Simulation summary

SnMg$_3$Ge$_5$P$_6$ (Cm, No. 8) by r2SCAN => E$_{form}$ -0.2 eV atom⁻¹
YCrNi4 (F-43m) by r2SCAN+rVV10 (remark: doubtful: it includes the strain energy of another functional's geometry) => E$_{form}$ -0.2 eV atom⁻¹
NaCs$_3$Te$_4$ (Immm, No. 71) by r2SCAN => E$_{form}$ -1.0 eV atom⁻¹
Sn$_3$In$_3$Pd$_4$ (Pm, No. 6) by HSE06 (remark: doubtful: it includes the strain energy of another functional's geometry) => E$_{form}$ -0.5 eV atom⁻¹